Calculated properties

amorphous Si53Al28Y14Ti5 oxynitride with 36% N by r2SCAN (remark: a learned potential made the glass) → formation energy -2.381 eV/atom